Computed values

We ran DFT-LDA on AuMo₃ (space group Fm3̄m) (remark: doubtful: the cell and its end members may not have kept one structure) and found that its ΔH_mix from the Im3̄m end members Mo and Au is 393.8 meV/atom.